First-principles data

Calculations on tetragonal FeBON (P4/nmm, No. 129) with r2SCAN+SOC yield an orbital moment μL of Fe for spins parallel to the c axis of 0.014 μB and a local orbital moment on Fe for spin quantisation along the a axis of 0.036 μB.
Calculations on orthorhombic HfCr2CP (Cmcm, No. 63) with r2SCAN+SOC yield a magnetic anisotropy energy density of 0.069 MJ/m³ and a magnetocrystalline energy of 0.013 meV per magnetic atom.
Calculations on orthorhombic Fe2Ni5Ga (Fmmm, No. 69) with r2SCAN+SOC yield a magnetic anisotropy energy density of 0.57 MJ/m³, a magnetocrystalline energy of 0.053 meV per magnetic atom, an anisotropy field of 1.3 T, a hardness parameter κ of 0.76 and a theoretical maximum energy product of 242 kJ/m³.
With DFT (r2SCAN), we obtain for spinel CuTi2S4 a first (lowest) plasmon energy of 20.59 eV.
With DFT (r2SCAN), we obtain for orthorhombic LaPtGe (Imm2, No. 44) an EFG Vzz (Pt) of 48.6 ×10²¹ V/m² and a ηQ(Pt) of 0.16.
Calculations on 197Au Mössbauer spectroscopy of trigonal CaMgAu2Al2 (P-3m1, No. 164) with DFT (r2SCAN) yield a gold quadrupole splitting Δ of 1.92 mm/s, an EFG Vzz (Au) of 18.1 ×10²¹ V/m² and a ηQ(Au) of 0.00.
With DFT (r2SCAN), we obtain for trigonal SrBiTeO6 (P-31c, No. 163) an energy above hull (E_hull) of 66 meV atom⁻¹, a cohesive energy of 4.21 eV per atom and an energy of formation including the spin-orbit interaction of -1.553 eV per atom.
Calculations on triclinic K6Co3Cl14 (P1, No. 1) with r2SCAN+U+rVV10 yield a ⟨q_Bader⟩(K) of 0.86 e, a ⟨q_Bader⟩(Co) of 1.36 e and a ⟨q_Bader⟩(Cl) of -0.66 e.
Calculations on lithium niobate-structured LiTaO3(11−20) covered by Ir(001) with r2SCAN+rVV10 (remark: this method failed a lab check: a work of adhesion's change between two substrates) yield a work of separation W_sep of 1.63 J/m2, a W_adh (upper limit 2 × metal surface energy) of 1.63 J/m2 and a Young's contact angle of 123 deg.
Calculations on a Ge substitutional on B in h-boron nitride (P63/mmc, No. 194) (growth conditions giving the lowest defect formation energy) with r2SCAN+rVV10 with HSE06 band edges (remark: The perfect crystal gains by a distortion that a defect or a carrier set off in another calculation, so it is probably unstable at 0 K, and these numbers are for the undistorted form) yield a defect formation energy of the +1 charge state for EF at the valence band edge of 1.62 eV.
With hybrid DFT (HSE06), we obtain for Si vacancy in Ca2SiB2O7 (P-421m) an ε(+2/0) − Ev of 1.73 eV and an Ec − ε(+2/0) of 6.00 eV.
With DFT (r2SCAN), we obtain for rhombohedral SrLa2Ru (R-3m, No. 166) a net magnetic moment μ of 0.00 Bohr magnetons per atom.
With r2SCAN+rVV10, we obtain for single-layer Sb2Te3 on a TaC(100) electrode a shift of the vacuum level caused by the 2D overlayer of 0.619 eV.
Calculations on a vanadium vacancy defect in scheelite lutetium vanadate with r2SCAN with HSE06 band edges yield an ε(+2/+1) − Ev of 1.37 eV.
With hybrid DFT (HSE06), we obtain for cubic K2LiZnF6 (Fm-3m, No. 225) a largest absolute integrated magnetization in any Zn atomic sphere of 0.29 μB and a largest absolute integrated magnetization in any F atomic sphere of 0.12 μB.
Calculations on Li4NiSbO6 (C2) with r2SCAN+U yield a conduction-band effective mass of 7.00 m_e.
With HSE06+SOC, we obtain for cubic TiRhBi (F-43m, No. 216) an intrinsic conductivity per unit relaxation time (σ/τ) at T = 600 K of 0.00013 ×10¹⁸ per Ω m s and an intrinsic conductivity per unit relaxation time (σ/τ) at T = 900 K of 0.011 ×10¹⁸ per Ω m s.
With DFT (r2SCAN), we obtain for cubic HfZrFeCu (F-43m, No. 216) a mean spins by Hirshfeld partitioning (Fe) of 1.51 μB.
Calculations on orthorhombic La3MgIn (Cmcm, No. 63) with DFT (r2SCAN) yield an EFG Vzz (Mg) of -0.27 ×10²¹ V/m², a ηQ(Mg) of 0.18, a magnitude of the Mg quadrupole coupling constant of 1.30 MHz, a highest zero-field quadrupole resonance frequency of the Mg nuclei of 0.387 MHz, an EFG Vzz (In) of -1.54 ×10²¹ V/m² and a ηQ(In) of 0.55.
Calculations on 197Au Mössbauer spectroscopy of monoclinic Y4AuBiSe2 (P2/m, No. 10) with r2SCAN+rVV10 yield a gold quadrupole splitting Δ of -3.77 mm/s, an EFG Vzz (Au) of -35.4 ×10²¹ V/m² and a ηQ(Au) of 0.16.
Calculations on W on Ta's site in Ta2Pt3Se8 (Pbam) with DD-RSH-CAM (remark: further charges may be stable) yield an ε(+1/0) − Ev of 0.88 eV and an Ec − ε(+1/0) of 0.31 eV.
With DFT (r2SCAN), we obtain for an IrY gate electrode on SiO2 (remark: a learned potential made the glass) an unrelaxed Wad of 1.717 J/m2.
With DFT (r2SCAN), we obtain for cubic NaCaIrH6 (F-43m, No. 216) (T/K = 300) a 4ph percentage of the scattering rate of heat-carrying modes of 15.
With DFT (r2SCAN), we obtain for tetragonal Ni2PtGe (P4/mmm, No. 123) an EFG Vzz (Pt) of -23.6 ×10²¹ V/m² and a ηQ(Pt) of 0.00.
With r2SCAN+SOC, we obtain for orthorhombic CsMnZrSe3 (Cmcm, No. 63) a Mn orbital moment for magnetization along the b axis of 0.025 μB, a Zr orbital moment for magnetization along the b axis of -0.027 μB, a local orbital moment on Mn for spin quantisation along the a axis of 0.026 μB and a local orbital moment on Zr for spin quantisation along the a axis of -0.024 μB.
With r2SCAN+rVV10, we obtain for a film of cubic ZrRh3(111) on orthorhombic Si2N2O(100) (remark: this method failed a lab check: work of separation) a work of separation W_sep of 2.95 J/m2.
Calculations on 197Au Mössbauer spectroscopy of orthorhombic Ba5Ag2AuO (Cmc21, No. 36) with DFT (r2SCAN) yield a gold quadrupole splitting Δ of -1.20 mm/s, an EFG Vzz (Au) of -11.1 ×10²¹ V/m² and a ηQ(Au) of 0.30.
Calculations on conduction-band electrons in tetragonal Ba4Bi2O (I4mm, No. 107) with HSE06+SOC yield a maximum PF/τ at 900 K with a Seebeck coefficient of at least 100 μV/K in magnitude of 16 ×10¹⁰ W/(m K² s).
Calculations on 197Au Mössbauer spectroscopy of orthorhombic EuAu (Pnma, No. 62) with DFT (r2SCAN) yield a gold quadrupole splitting Δ of 1.48 mm/s, an EFG Vzz (Au) of 12.8 ×10²¹ V/m² and a ηQ(Au) of 0.74.
With r2SCAN+SOC, we obtain for Fe5Ir (Cmmm) an orbital moment μL of Ir for spins parallel to the c axis of 0.066 μB and a local orbital moment on Ir for spin quantisation along the a axis of 0.074 μB.
Calculations on Mg4Pd7Pt (P-1) with DFT (r2SCAN) yield an EFG Vzz (Pt) of 11.8 ×10²¹ V/m² and a ηQ(Pt) of 0.84.
Calculations on hexagonal Mg3CrN3 (P63/mmc, No. 194) with r2SCAN shifted to the HSE06 gap yield a 589 nm refractive index of 3.31.